{"formula": "cotunnite-type BaI2", "xc": "r2SCAN+rVV10", "computed direct gap Eg^dir [eV]": 3.65}